rutile O$_{2}$Sn [P4$_{2}$/mnm], (Ga$_{Sn}$ + Nb$_{Sn}$) complex, charge +1, spin 1/2, about Cs symmetry, nucleus: Sn with 6 O at 2.06 to 2.07 Å, 4.67 Å from the atom with the most spin; hybrid DFT (HSE06) (remark: the isotropic part lacks core polarization); smallest-magnitude principal value of the ¹¹⁹Sn hyperfine tensor: 12.6 MHz; intermediate-magnitude principal component of the tin-119 hyperfine interaction: 12.7 MHz; principal ¹¹⁹Sn hyperfine coupling constant of largest magnitude: 13.8 MHz